r²SCAN gives cesium copper fluoride (Cs$_{3}$CuF$_{6}$) in P$\bar{1}$, No. 2 a cell length a of 6.512 Å, a cell parameter along the b axis of 6.537 Å and a lattice constant c of 6.636 Å.

r2SCAN+D3(BJ)-ATM gives a neutral Al-on-Ga antisite defect (site 2 of 3) in gallium aluminum phosphide (Ga$_{2}$AlP$_{3}$) in P$\bar{4}$m2, No. 115 (48 atoms per supercell) a theoretical largest eigenvalue gap in the neighborhood of the Fermi level of 1.836 eV and a theoretical electronic gap between occupied and empty levels of 1.836 eV.

TM predicts that a neutral In antisite on the Rh site in tetragonal InNiRh2B in P4/mmm (30-atom supercell, elemental reference states) (remark: doubtful: it includes the strain energy of another functional's geometry) has an E$_{form}$ of 2.82 eV.

vdW-DF-cx predicts that NbRuGe in P-6m2 (remark: doubtful: it includes the strain energy of another functional's geometry) has a formation energy from the elements of -0.39 eV atom⁻¹.

PBEsol gives a Li dopant on a Cu site in strontium copper germanide (SrCuGe) in P$\bar{6}$m2, No. 187 (substitution level 1/8) a DOS within ~0.4 eV of E$_{F}$ of 0.591 states/eV per atom.

HSE12 gives the (11$\bar{2}$0) surface plane of Ba-Ir-Ga compound BaIrGa$_{2}$ in R$\bar{3}$m, No. 166 (thickness t = 4.3 Å) a DOS within ~0.2 eV of E$_{F}$ of 0.512 states/eV per atom.

PBEsol gives the (001) surface plane of zirconium copper germanide (ZrCuGe) in Pnma, No. 62 (thickness t = 3.7 Å) a DOS within ~0.2 eV of E$_{F}$ of 0.825 states/eV per atom.

r2SCAN+rVV10 predicts that a Co dopant on a Pd site in L21 TiPd$_{2}$Sn (substitution level 1/16) has a substitution energy of 0.93 eV.

PBEsol predicts that a neutral P-on-Al antisite defect (site 5 of 6) in Al$_{6}$P$_{3}$AsSb$_{2}$ in Pm, No. 6 (24 atoms per supercell) has a theoretical electronic gap between occupied and empty levels of 0.000 eV.

HSE06 gives the (100) surface plane of yttrium niobium nitride (YNbN$_{2}$) in Pnma, No. 62 (thickness t = 11.2 Å) a theoretical band gap of 0.00 eV.

LDA gives VSn$_{3}$SSe$_{7}$ in Cm, No. 8 (remark: doubtful: it includes the strain energy of another functional's geometry) a formation energy from the elements of -0.34 eV atom⁻¹.

PBEsol gives ordered Mo$_{2.5}$W$_{0.5}$Ir$_{2}$Ni in Cm, No. 8 an atomic volume of 14.1 A^3/atom.

PBEsol gives Hf substituting for Y in YZnNiGe2 in I-4m2 (1 in 5) a substitution energy of 1.66 eV.

LDA gives the (100) surface plane of Y-Ni-Cu compound Y$_{2}$Ni$_{2}$Cu$_{3}$ in C2/m, No. 12 (thickness t = 8.8 Å) a DOS within ~0.2 eV of E$_{F}$ of 0.600 states/eV per atom.

r²SCAN predicts that LiSr4B3N6 in Im-3m has a formation energy from the elements of -1.32 eV atom⁻¹.

r²SCAN predicts that the (110) surface of La3NTeSe in P21/m (3.8 Å film) has a surface energy per unit area of 0.69 J/m2.

r²SCAN predicts that a neutral missing Co atom in Sc-Co-In compound Sc$_{3}$CoIn$_{2}$ in P4/mmm, No. 123 (24 atoms per supercell) has an average displacement of first-nearest-neighbor atoms away from the defect site of -0.029 Å and a displacement d$_{max}$ of the most displaced host atom of 0.031 Å.

PBEsol predicts that the (11$\bar{2}$0) surface plane of La-Y-Al compound LaY$_{4}$Al$_{2}$ in R$\bar{3}$m, No. 166 (thickness t = 8.0 Å) has a DOS within ~0.2 eV of E$_{F}$ of 1.296 states/eV per atom.

LDA gives the (11-20) surface of SrNiGe2 in R-3m (8.0 Å film) (remark: doubtful: it includes the strain energy of another functional's geometry) a surface energy per unit area of 1.08 J/m2.

HSE06 gives Ta substituting for V in Zr2V3Cr in R-3m (1 in 12) a DOS within ~0.4 eV of E$_{F}$ of 0.806 states/eV per atom.

HSE06 gives an In dopant on a Cd site (site 1 of 3) in ordered Cd$_{0.75}$Zn$_{0.25}$Te in Pm, No. 6 (substitution level 1/12) (remark: doubtful) a substitution energy of 1.28 eV.

rev-vdW-DF2 predicts that HfCrS$_{2}$Te$_{2}$ in P2/m, No. 10 has a magnetic moment per atom of 0.41 μ_B/atom.

r²SCAN gives Pb$_{2}$AsI in R3m, No. 160 a DOS within ~0.4 eV of E$_{F}$ of 0.080 states/eV per atom.

HSE06 gives a neutral missing O atom (next to 2 Ca and 2 Sn) in calcium tin oxide (CaSnO$_{3}$) in P2$_{1}$/c, No. 14 (40-atom cell, chemical potentials of the pure elements) (remark: doubtful: it includes the strain energy of another functional's geometry) an E$_{form}$ of 4.42 eV.